Simulation summary

thallium mercury sulfide (Tl2Hg3S4) [C2/c] was studied in r2SCAN+rVV10, where its net magnetic moment equals 0.00 μB per atom.
Within r2SCAN, ordered In0.5Ga0.5F2 [Cmcm] is found to have a net magnetic moment of 0.00 μB per atom.
sodium platinum boride (NaPtB) [P-6m2] was studied in r2SCAN, where its net magnetic moment equals 0.00 μB per atom.
Within r2SCAN, CaAl2Se4 [Imma] is found to have a net magnetic moment of 0.00 μB per atom.
sodium beryllium fluoroborate [R32] was studied in r2SCAN, where its net magnetic moment equals 0.00 μB per atom.
Within r2SCAN, Ga3AsP2 [P3m1] is found to have a net magnetic moment of 0.00 μB per atom.
lead hexathiohypodiphosphate [P21/c] was studied in r2SCAN+rVV10, where its net magnetic moment equals 0.00 μB per atom.
Within r2SCAN, HgZn3Ge2S8 [C2] is found to have a net magnetic moment of 0.00 μB per atom.
ThSiSe [I4/mmm] was studied in r2SCAN, where its net magnetic moment equals 0.00 μB per atom.
sodium scandium oxide (NaScO2) [C2/c] was studied in r2SCAN+rVV10, where its net magnetic moment equals 0.00 μB per atom.
the Ba-Au compound Ba3Au [Cmcm] was studied in PBEsol, where its net magnetic moment equals 0.00 μB per atom.
Within r2SCAN, LiAgS2O8 [P21/c] is found to have a net magnetic moment of 0.00 μB per atom.
Within HSE06, CsNaCd3O4 [Cm] is found to have a net magnetic moment of 0.00 μB per atom.
KNaV2O6 [C2/c] was studied in r2SCAN, where its net magnetic moment equals 0.00 μB per atom.
Within r2SCAN+rVV10, TlHBr2 [I4/mcm] is found to have a net magnetic moment of 0.00 μB per atom.
Within r2SCAN+rVV10, the Pd-Al compound PdAl2 [Fm-3m] is found to have a net magnetic moment of 0.00 μB per atom.
bismuth(III) telluride [R-3m] was studied in HSE06+D3, where its net magnetic moment equals 0.00 μB per atom.
Within r2SCAN+rVV10, tungstic oxide [Cmcm] is found to have a net magnetic moment of 0.00 μB per atom.
Within r2SCAN, beryllium aluminum telluride (Be2Al2Te5) [Imm2] is found to have a net magnetic moment of 0.00 μB per atom.
Within r2SCAN, the Hf-Co-In compound Hf6CoIn2 [P-62m] is found to have a net magnetic moment of 0.00 μB per atom.
Within r2SCAN, niobium ruthenium arsenide (NbRuAs) [F-43m] is found to have a net magnetic moment of 0.00 μB per atom.
Zr2SnB [P63/mmc] was studied in r2SCAN+rVV10, where its net magnetic moment equals 0.00 μB per atom.
CuV4AsN2 [P-6m2] was studied in PBE, where its net magnetic moment equals 0.00 μB per atom.
Within r2SCAN+rVV10, calcium gallium phosphide (CaGa2P2) [P63/mmc] is found to have a net magnetic moment of 0.00 μB per atom.